Computed values

When FeCaSrN₂ (No. 12) (-0.75% uniaxial strain along [100]) is calculated with MS2, the magnetic moment is 0.0 Bohr magnetons per atom.
When Ga₂Ca₂O₅ (No. 46) (-2% biaxial strain in the (001) plane) is calculated with r2SCAN, the maximum first-shell bond length around calcium is 2.566 Å and the out-of-plane strain ε_⊥ for the (001) orientation is 1.502 %.
We ran PET-OMat-S (machine-learned potential) on alpha-Nb₂C (No. 62) and found that its mean atomic volume is 14 Å³/atom.
When Ni₃Al₃Co₂ (No. 6) is calculated with PET-OMat-S (machine-learned potential), the bulk modulus B_0 is 160 GPa.
We ran HSE06 on Sn₃Np (No. 221) and found that its magnetic moment is 0.0 Bohr magnetons per atom.
When Mn₅Hf₄Y (No. 123) is calculated with PBEsol, the magnetic moment is 0.5 Bohr magnetons per atom.
When RuP (No. 62) is calculated with PET-OMat-S (machine-learned potential), the mean atomic volume is 14 Å³/atom.
We ran MS0 on C5H4N2O2 (P21/m) (at 3 GPa) (remark: doubtful) and found that its electron effective mass m* is 2.89 m_0.
When NaLi2Ba3SbBi2 (Ima2) is calculated with PBEsol, the mean atomic volume is 33 Å³/atom.
We ran r2SCAN on AlZnAgSe₃ (No. 8) (Cm order with 57% unlike pairs) and found that its electron effective mass m* is 0.15 m_0.
We ran HSE06 on Ir₂P₃N (No. 4) and found that its calculated min. direct gap is 1.303 eV.
We ran DD-PBE0 on C5H11NO2 (P21/c) and found that its calculated energy band gap is 9.9 eV.
When CrMnB₈ (No. 10) is calculated with HSE06, the density of states within about 0.2 eV of the Fermi energy is 0.053 states/eV per atom, the spin polarisation near the Fermi level is 2.77 % and the largest atomic spin magnetic moment is 0.890 μ_B.
When AlPGeS (No. 156) is calculated with PET-OMAD-S+D3(BJ) (machine-learned potential), the wavenumber of the lowest-lying optical phonon at the Brillouin zone centre (negative if imaginary) is 72.15 cm^-1.
We ran r2SCAN on stannite SnCdCu₂S₄ (No. 121) and found that its mean atomic volume is 21 Å³/atom.
We ran HSE06 on SnMnPAs (No. 24) (remark: not the ground state; doubtful: the result may owe much to the strain of another method's geometry) and found that its density of states within about 0.2 eV of the Fermi energy is 0.252 states/eV per atom, its spin polarisation near the Fermi level is 3.21 % and its largest atomic spin magnetic moment is 4.026 μ_B.